Calculated properties

Bi₂CdSr₂ [Cmc2₁, No. 36], fixed Sr₂MgBi₂ cell by PET-OMat-S (machine-learned potential) (remark: without LO-TO splitting) => highest phonon wavenumber at q = 0 (without LO–TO splitting) 132 1/cm
ilmenite NiTiO₃ by PBEsol (remark: not the ground state) => lowest Γ-point phonon frequency excluding acoustic modes (imaginary reported as negative) 194.9 1/cm